DFT results

## CsCrSO6 (P312)
LDA results
remark: doubtful: the gap is so narrow that the bands may be crossed or inverted
computed electronic band gap: 0.07 eV

## NaLi2Rh3Se6 (R-3), on the lattice of NaLi2Rh3S6
HSE06 results
mean distance to the closest neighbouring atom: 2.483 Å
mean bond length between the Se site and its 6 nearest neighbours: 2.547 Å

## RuIr8 (I4/mmm)
MACE-MPA-0 (machine-learned potential) results
lowest ω_opt(Γ) (< 0 if imaginary): 111.7 cm^-1

## Ti₂Ni₂In (P4/mbm)
GGA-PBEsol results
heat of formation: -0.44 eV per atom

## CuVO₃ (Im-3), -3% biaxial strain in the (001) plane
BEEF-vdW results
density of states within about 0.4 eV of the Fermi energy: 0.481 states/eV per atom

## Zr₄Ir₂Co (R-3m), at 16 GPa
GGA-PBEsol results
average volume per atom: 17.2 A^3/atom

## Ba₃In₂O₆ (I4/mmm), -2.4% biaxial strain in the (001) plane
HSE06 results
remark: doubtful
R at 589 nm: 11.20 %
n(589 nm): 2.006

## CsSnH (P2₁/m)
BEEF-vdW results
direction-averaged hole mass mh (harmonic mean): 1.425 m0
Hill-averaged shear modulus GH: 4.94 GPa
Hill-averaged Young's modulus: 12.79 GPa
Voigt-Reuss-Hill Poisson ratio ν_VRH: 0.295
polycrystalline longitudinal elastic wave velocity vl: 2.113 km/s